DFT (r2SCAN) gives La2YScO6 (Amm2, #38) (remark: doubtful) a directionally averaged hole effective mass (harmonic mean) of 1.253 m₀.
DFT (PBE) gives BaPbZr2O6 (P4/mmm, #123) (remark: doubtful) a directionally averaged hole effective mass (harmonic mean) of 1.545 m₀.
DFT (r2SCAN) gives pyrite-type PtP2 (Pa-3) (+1.5% biaxial strain in the (001) plane) (remark: doubtful) a directionally averaged hole effective mass (harmonic mean) of 0.226 m₀.
DFT (PBEsol) predicts that PbSbS2Br (C2/m) (+1% uniaxial strain along [100]) has a directionally averaged hole effective mass (harmonic mean) of 0.825 m₀, a strain-induced change in total energy of 0.333 meV per atom and a uniaxial stress (tension positive) of 0.389 GPa.
DFT (r2SCAN) gives SnSiO4 (C2, #5) (at 4 GPa) (remark: doubtful) a directionally averaged hole effective mass (harmonic mean) of 3.719 m₀.
DFT (LDA) predicts that Mo2Se3Te (P3m1) has a directionally averaged hole effective mass (harmonic mean) of 1.218 m₀.
DFT (r2SCAN) gives YLaSiGeO7 (P1, #1) ((010) biaxial strain, ε = +2.4%) a directionally averaged hole effective mass (harmonic mean) of 2.820 m₀.
DFT (PBE) gives CsTlTiCl6 (P3m1) (remark: doubtful) a directionally averaged hole effective mass (harmonic mean) of 3.152 m₀.